Computed values

We ran HSE06 on Hf₄CoGa [P4/mcc] and found that its calculated energy gap is 0.00 eV.
We ran r2SCAN on indium disilicate [P2₁/m] (+1.5% uniaxial deformation along [100]) and found that its electron effective mass is 0.34 m0.